DFT results

| crystal | symmetry | case | method | remark | result |
|---|---|---|---|---|---|
| a-SiC:H (42 at.% H, Si40C44H60) | - | one NO molecule, at one cell's bottleneck, in a ring of 9 Si and 9 C atoms, centred 1.84 Å from the nearest atom of the undisturbed glass, closest contact N to H 1.84 Å | r²SCAN+rVV10 | not checked against measurements; the glass is a bond-switching model; the search can miss sites where the gas takes an electron or reacts; for the intact gas, which may also react with the glass | Ea for permeation (highest transition state on the easiest route through the glass vs. the free gas) 1.33 eV; percolation barrier for diffusion through the glass, measured from the deepest site 1.70 eV; ZPE correction to the permeation barrier 0.05 eV |
| baddeleyite (zirconia) | - | H incorporated on the O sublattice (H_O), threefold O site, charge +1, no free-carrier scattering, 1e20 defects/cm³, averaged over directions | r²SCAN + T-matrix and Boltzmann transport | this method missed its lab check on dopants that give free carriers; the defect's scattering is probably a little low; the host's anharmonic force constants fit less well than usual | lattice thermal conductivity reduction at 300 K 5.9 %; thermal resistivity increment ΔW (300 K) 5.9 m K/kW |
| amorphous InGaZnO4 (a-InGaZnO4) | - | O atom (bonded to 2 In and 2 Ga; 2.71 Å from the defect) at an O vacancy (charge 0; the missing O was bonded to 3 In and 1 Zn; nearest metals In at 1.5 Å, In at 2.0 Å, In at 2.4 Å, Zn at 2.5 Å and Zn at 3.1 Å) | r2SCAN | such values missed their lab check; a learned potential made the glass | ¹⁷O quadrupole coupling C_Q (eQV_zz/h) 2.07 MHz; electric-field-gradient (EFG) asymmetry η 0.34 |
| MeCN adsorbed on α-cristobalite SiO2(101) with 4.9 single silanols per nm² | - | coverage 0.61 per nm², intact | HSE06-D3//r²SCAN+rVV10 | the same calculation in r2SCAN+rVV10 missed its lab check | Ead (negative values indicate attraction to the surface) -0.72 eV |
| non-crystalline In-Ga oxide of metal composition In:Ga = 1:1 | - | Ga atom (bonded to 4 O; 2.75 Å from the defect) at an O vacancy holding one H (charge -1; as H on metal; the missing O was bonded to 3 In and 1 Ga; nearest metals In at 2.0 Å, Ga at 2.1 Å, In at 2.2 Å, In at 2.4 Å and Ga at 3.2 Å) | LAK on r²SCAN geometries | such values missed their lab check; a learned potential made the glass; it may ionize in a larger cell; metals trap two of the electrons, and in HSE06 such forms are almost never as stable as charge +1 | ⁷¹Ga C_Q 8.1 MHz |
| ruthenium (Ru) | P63/mmc, #194 | Cd substituting for Ru at the I1 intrinsic stacking fault on (0001) | RPBE on r²SCAN geometries | not checked against measurements; the reference site may not be converged | segregation energy at the site closest to the fault plane (negative = bound) -0.509 eV |
| bare monoclinic HfO2(001) | - | surface Hf atom (bonded to 6 O, and to Cl of the adsorbate; 1.1 Å below the adsorbate-free surface's top heavy atom) beside reacted SiMe3Cl (split into C3H9Si (on O) and Cl (on Hf)), coverage 0.95 per nm² | HSE06 ΔSCF on r²SCAN+rVV10 geometries | its lab check passed, but had no case like this; the surface is metastable, as it has a lower form; other products may be lower; less sure for a transition metal in a compound | Hf 4f7/2 CLS relative to the substrate component -0.12 eV |
| neutral Fe atom interacting with a neutral Ir atom in vacuum | - | lowest electronic state found, head-on collision, by centre-of-mass energy | scalar-relativistic MP2 | not checked against measurements; lacks spin-orbit coupling, which matters here | distance of closest approach r0 at E = 1 eV 1.722 Å; distance of closest approach r0 at E = 3 eV 1.655 Å; distance of closest approach r0 at E = 100 eV 1.060 Å |
| neutral H atom interacting with a neutral Nb atom in vacuum | - | lowest electronic state found, relative to the separate atoms | scalar-relativistic PBE0 | not checked against measurements | interaction potential at an internuclear distance of 0.25 Å 542.4 eV; interaction potential at an internuclear distance of 0.3 Å 375.7 eV; interaction potential at an internuclear distance of 0.35 Å 271.7 eV; interaction potential at an internuclear distance of 0.4 Å 200.4 eV; interaction potential at an internuclear distance of 0.45 Å 149.0 eV; interaction potential at an internuclear distance of 0.5 Å 111.5 eV |
| gas-phase reaction NCCHO → HCN + CO | - | - | RPBE//PBE0-D3(BJ) | the same calculation in ωB97M-V missed its lab check on main-group barriers | single-step activation enthalpy at 298 K 243.6 kJ mol⁻¹ |
| splitting of Co(PF3)2* into Co(PF3)* + PF3* on the mixed cobalt/silicon-terminated CoSi(100) surface | - | - | rev-vdW-DF2 | this method missed its lab check; a bond is so stretched that an adsorbate may be little more than its pieces; no saddle, as the path falls straight to the products | E_max(proposed path) − E(adsorbed reactant) 0.02 eV |
| non-crystalline In-Zn oxide of metal composition In:Zn = 2:1 | - | In atom (bonded to 7 O; to 6 O without the defect; 3.69 Å from the defect) at interstitial H (charge -1; as H on metal; nearest metals In at 1.9 Å, In at 1.9 Å, In at 3.0 Å, In at 3.1 Å and In at 3.4 Å) | r2SCAN | such values missed their lab check, which had only other elements; a learned potential made the glass; the structure isn't a minimum in HSE06; usually not the lowest form at this charge | ¹¹⁵In quadrupolar coupling constant C_Q -200 MHz; electric-field-gradient (EFG) asymmetry η 0.45 |